Crystal & System & Theory & Remark & Cl 2p3/2 core ionization energy (relative to the vacuum level of the surface with no adsorbate, calibrated using one experimental peak) [eV] \\
\hline
HfO$_2$ (amorphous, 6.7 surface F per nm²) & Cl atom (in Cl3Si; bonded to Si; one of 3 alike) of reacted SiCl4 (split into Cl3Si (on O) and Cl (on Hf)), surface concentration Γ = 0.84 nm⁻² & r²SCAN ΔSCF on r²SCAN+rVV10 geometries & its lab check passed, but had no case like this; one small patch, and a learned potential made the glass; the surface is metastable, as it has a lower form; other products may be lower & 205.64 \\